HSE06 on r²SCAN geometries run on InGaZnO₄ (amorphous, quench rate = 3 K/ps), In atom (bonded to 5 O; 2.62 Å from the defect) at an O vacancy (charge +2; the missing O was bonded to 3 In and 1 Zn; nearest metals In at 2.2 Å, In at 2.3 Å, In at 2.6 Å, Zn at 2.7 Å and Ga at 3.1 Å) (remark: such values missed their lab check, which had only other elements; a learned potential made the glass) finished: ¹¹⁵In quadrupole coupling C_Q (eQV_zz/h) = 165 MHz